Computed values

1. Ni12P5 [I4/m]: r2SCAN average atomic basin volume of nickel from Bader analysis 10.0 Å³, average atomic basin volume of phosphorus from Bader analysis 12.7 Å³
2. LaYAuSi$_3$ [Fmmm, no. 69]: r2SCAN interband contribution to ε$_2$ at 3 eV 15, interband contribution to ε$_2$ at 5 eV 7.8
3. Bi2GeSe4 [R-3m]: HSE06 calculated smallest direct band-gap energy E$_g$,dir 0.86 eV, calculated fundamental gap including spin–orbit effects 0.32 eV, calculated lowest direct bandgap including spin-orbit interaction 0.32 eV
4. Ca6Ag2Au [Immm]: r2SCAN average Ca Bader charge 1.09 e, average Ag Bader charge -1.97 e, average Au Bader charge -2.57 e
5. C$_{14}$H$_{10}$N$_2$O$_4$S [P-1, no. 2]: r2SCAN+rVV10 E$_{hull}$ 363 meV/atom, crystal binding energy relative to isolated atoms 5.12 eV per atom, theoretical density 1.60 g/cm³
6. CaCrGe$_2$O$_6$ [P2$_1$/c, no. 14]: r2SCAN+U E$_{hull}$ 133 meV/atom, theoretical density 4.59 g/cm³
7. Cs$_2$TlHg$_2$F$_7$ [I4/mmm, no. 139]: r2SCAN nearest-neighbour bond length d(Hg–F) 2.25 Å, nearest-neighbour bond length d(Cs–F) 2.94 Å, nearest-neighbour bond length d(Tl–F) 3.13 Å
8. LiFeSe$_4$O$_{10}$ [Pnc2, no. 30]: r2SCAN+U formation enthalpy -1.16 eV per atom
9. Ti6Pd5Sb [Cmmm]: r2SCAN largest local spin moment inside an integration sphere 0.72 μ_B
10. SiH$_2$S [Pmmn, no. 59]: r2SCAN+rVV10 EFG tensor eigenvalue V$_{zz}$ for Si -5.16 ×10²¹ V/m², EFG asymmetry parameter η at the Si site 0.91, EFG tensor eigenvalue V$_{zz}$ for H 1.37 ×10²¹ V/m², EFG asymmetry parameter η at the H site 0.01, H NQCC (absolute value) 0.095 MHz, frequency of the uppermost H NQR line 0.071 MHz
11. Mg3B7O13F [R3c]: r2SCAN volume per atom 9.1 Å³/atom
12. Na2MnCl4 [Cmmm]: r2SCAN+U+rVV10 electron density-of-states effective mass 4.9 m₀, effective DOS N$_c$ (T = 300 K) 2.7e+20 cm^-3, ΔE to next CB (same spin) 0.39 eV, hole effective mass 2.6 m₀, density-of-states mass m$_d$* for holes 6.7 m₀, hole effective density of states (Nv) at 300 K 4.4e+20 cm^-3
13. NaTlMoBr$_6$ [P-31c, no. 163]: r2SCAN+U+rVV10 formation enthalpy -1.01 eV per atom
14. Ti$_3$Zn$_4$ [R-3, no. 148]: r2SCAN nearest-neighbour bond length d(Ti–Zn) 2.65 Å, Zn–Zn nearest-neighbor distance 2.66 Å
15. Ca2Mg3Rh [R-3m]: r2SCAN magnetisation μ$_{0M}$ 0.087 T, spin polarization at E$_F$ 32 %
16. silver tantalate [R3c, no. 161]: r2SCAN m$_h$* (ab plane) 2.3 m₀, m*$_h$,∥c 3.8 m₀